Computed values

Si_i near the SiO₂/Si₃N₄ interface, 1.8 Å into the amorphous SiO2 from interface 1, bonded to 1 N + 2 O + 1 Si at charge +2, bonded to 2 O + 2 Si at charge 0 by HSE06 (remark: one site in one model; a metastable level; includes a wider rearrangement of the stack; the defect moves or rebonds away from this site; this method missed its lab check) => transition level above valence band of amorphous Si3N4 (+1/0) 1.34 eV, transition level below conduction band of amorphous Si3N4 (+1/0) 3.10 eV, transition level above valence band of amorphous SiO2 (+1/0) 3.75 eV, transition level below conduction band of amorphous SiO2 (+1/0) 3.72 eV
interstitial-type H defect near the boundary of non-crystalline Al₂O₃ on non-crystalline Si₃N₄, distance to interface 2 = 4.0 Å, in a-Si₃N₄, CN(N) = 1 at q = +1, CN(N) = 1 at q = -1 by HISS (remark: one site in one model; a metastable level in HSE06; the H stays a proton, with its electrons on the stack's own atoms; the same calculation in HSE06 missed its lab check) => transition level above valence band of amorphous Si3N4 (0/-1) 1.01 eV